First-principles data

Task: estimate the r²SCAN+rVV10 result for Ba₃In₂Sb₄ (space group Pnnm).
Answer: mh* (∥ c) 0.16 mₑ, hole eff. mass (b direction) 0.42 mₑ and m*h,a 2.2 mₑ

Task: estimate the r²SCAN+U result for La2MnFeO6 (space group P-1).
Answer: mh* at 22° from [11̄1̄] 3.4 mₑ, mh* at 21° from [11̄1] 4.9 mₑ and mh* at 3° from [111̄] 23 mₑ

Task: estimate the r2SCAN result for CaAuP (space group Pnma).
Answer: m*h,a 0.39 mₑ, hole eff. mass (b direction) 1.0 mₑ and mh* (∥ c) 4.9 mₑ

Q: What does r2SCAN give for Sr₂RuO₅ (space group Pnma)?
A: The m*h,a is 4.8 mₑ, the mh* (∥ c) is 7.4 mₑ and the hole eff. mass (b direction) is 37 mₑ.

Task: estimate the r²SCAN+rVV10 result for NaScSn₂Cl₈ (space group P2/m).
Answer: effective hole mass along a direction tilted 15° from the normal to the a–b plane 0.63 mₑ, hole effective mass at 15 degrees from the crystallographic a direction 2.4 mₑ and hole eff. mass (b direction) 3.8 mₑ

Task: estimate the r²SCAN+rVV10 result for KNaPbS2 (space group C2/m).
Answer: hole effective mass at 14 degrees from the crystallographic a direction 1.7 mₑ, hole eff. mass (b direction) 2.3 mₑ and effective hole mass along a direction tilted 14° from the normal to the a–b plane 8.1 mₑ

Q: What does r2SCAN give for LiAg(BF₄)₂ (space group P3̄m1)?
A: The mh* (ab plane) is 34 mₑ.

Q: What does r²SCAN+rVV10 give for SrYAlSe₄ (space group P2₁/m)?
A: The hole eff. mass (b direction) is 0.26 mₑ, the effective hole mass along a direction tilted 11° from the normal to the a–b plane is 2.4 mₑ and the hole effective mass at 11 degrees from the crystallographic a direction is 3.1 mₑ.

Task: estimate the r²SCAN+rVV10 result for ordered AuIn₀.₅Al₀.₅Te₂ (space group I4̄).
Answer: mh* (ab plane) 0.49 mₑ and mh* (∥ c) 0.36 mₑ

Task: estimate the r²SCAN+rVV10 result for ordered Sb₂Te₁.₅Se₁.₅ (space group Cm).
Answer: hole effective mass at 22° from the normal to the bc plane 0.17 mₑ, hole eff. mass (b direction) 0.19 mₑ and hole mass 22° off the c-axis 0.26 mₑ

Q: What does r²SCAN+U+rVV10 give for CsMnTiBr₆ (space group C2)?
A: The m*h,a is 2.4 mₑ and the mh* (∥ c) is 48 mₑ.

Q: What does r2SCAN give for Cu₂O(SeO₄) (space group C2/c)?
A: The hole effective mass at 10 degrees from the crystallographic a direction is 2.9 mₑ, the hole eff. mass (b direction) is 3.0 mₑ and the effective hole mass along a direction tilted 10° from the normal to the a–b plane is 4.7 mₑ.

Task: estimate the r²SCAN+rVV10 result for C₁₆H₂₆Cl₂N₄O₄Pt (space group P1̄).
Answer: hole effective mass at 6 degrees from the crystallographic a direction 1.8 mₑ, mh* at 24° from [11̄0] 4.2 mₑ and hole effective mass perpendicular to the ab plane 39 mₑ

Task: estimate the r2SCAN result for Tl3ZrF7 (space group R3m).
Answer: mh* (ab plane) 2.5 mₑ and mh* (∥ c) 8.3 mₑ

Task: estimate the r²SCAN+rVV10 result for ordered Rb₀.₅K₀.₂₅Na₀.₂₅Cl (space group Imma).
Answer: mh* (∥ c) 3.8 mₑ, hole eff. mass (b direction) 4.0 mₑ and m*h,a 4.2 mₑ

Task: estimate the r2SCAN result for BeZnSi₂As₄ (space group I4̄).
Answer: mh* (ab plane) 0.39 mₑ and mh* (∥ c) 0.38 mₑ